* Co2OsSi4 (I41/a, tetragonal): r2SCAN magnetic moment 0.00 Bohr magnetons per atom
* Cs2K3O (Immm), (107) surface: PBEsol specific surface energy 0.07 J/m2